[mBJ] cesium lutetium titanium oxide CsLuTi2O6 in Amm2, P = 4.5 GPa: electron effective mass = 1.86 m_e
[r2SCAN] 4H-GeC in P63mc, -2% biaxial strain in the (0001) plane: electron effective mass = 0.34 m_e
[rSCAN] SnSi2O6 in C222: electron effective mass = 0.61 m_e
[mBJ] gallium aluminum nitride Ga2AlN3 in P6_3mc, -3% isotropic strain within the (10-10) plane: electron effective mass = 0.29 m_e
[PBEsol] lanthanum yttrium aluminum oxide La2YAl3O9 in P4/mmm, +1.5% isotropic strain within the (001) plane: electron effective mass = 0.51 m_e
[LDA] cadmium chloride CdCl2 in Ibam: electron effective mass = 0.48 m_e
[LDA] hafnium tin sulfide HfSnS4 in P-3m1, P = 2 GPa: electron effective mass = 0.40 m_e
[PBE] cadmium manganese zinc telluride CdMn2ZnTe4 in Cm (remark: doubtful): electron effective mass = 0.71 m_e
[rev-vdW-DF2] orthorhombic GeS in Pnma, biaxially strained by -1.5% in the (100) plane, cell otherwise fixed: electron effective mass = 0.24 m_e
[LAK] Sn2SSe, 2D form, using the Ge2SSe cell parameters: electron effective mass = 1.30 m_e
[r2SCAN] Ba2ZrTiO6 in P4/mmm (remark: doubtful): electron effective mass = 0.75 m_e
[r2SCAN] K2NaAlF6 in Fm-3m: electron effective mass = 0.53 m_e
[r2SCAN] W2Mo2STe7 in Pm, +1% axial strain in the [100] direction: electron effective mass = 0.63 m_e
[r2SCAN] sodium tin sulfide Na4SnS4 in P-42_1c: electron effective mass = 0.36 m_e
[LDA] yttrium gallium nitride YGa2N3 in P2_1/m: electron effective mass = 0.26 m_e
[PBE] tetragonal perovskite BaTiO3: electron effective mass = 0.66 m_e [experiment: electron mass = 6.5 m_e]
[PBE] ZrTi2GeO8 in Cm, +4.5% [100]/[010] shear strain (remark: doubtful): electron effective mass = 1.02 m_e
[PBE] wurtzite CdSe in P63mc, +1.2% biaxial strain in the (0001) plane: electron effective mass = 0.05 m_e [experiment: unstrained CdSe (P63mc): electron mass = 0.13 m_e (at Γ)]
[r2SCAN] SnSiO4 in Cc, +2.4% uniaxial strain along [010], other dimensions held: electron effective mass = 0.54 m_e
[LDA] TiGe3Si2N8 in Pm: electron effective mass = 1.40 m_e
[LDA] TaSbO5 in P2/m: electron effective mass = 0.42 m_e
[PW91] magnesium oxide MgO in Fm-3m, -0.75% axial strain in the [110] direction: electron effective mass = 0.34 m_e
[GLLB-SC] HfGe2SiO8 in Cmmm: electron effective mass = 0.37 m_e
[PBE] copper aluminum gallium oxide Cu2AlGaO4 in P-3m1: electron effective mass = 0.52 m_e
[PBEsol] cadmium zinc tin oxide CdZnSn2O6 in R3: electron effective mass = 0.18 m_e
[PBEsol] In2Ga2P3As in Pmm2, +1% axial strain in the [100] direction: electron effective mass = 0.05 m_e
[PBEsol] YNbO4 in P4/nbm: electron effective mass = 3.50 m_e
[PBEsol] potassium iron selenide KFeSe2 in C2/c, +0.75% isotropic strain within the (001) plane (remark: doubtful: the gap is so narrow that the bands may be inverted): electron effective mass = 2.20 m_e
[PBEsol] lead zirconium tin oxide Pb2ZrSnO6 in P4mm: electron effective mass = 0.36 m_e
[r2SCAN+D3(BJ)] demicheleite-(I) (BiSI): electron effective mass = 0.36 m_e
[GFN1-xTB (tight binding)] ZrTi3O8 in C222, -2.4% biaxial strain in the (100) plane (remark: doubtful): electron effective mass = 1.19 m_e
[r2SCAN] GeSi2O6 in C2, +0.75% axial strain in the [001] direction: electron effective mass = 0.53 m_e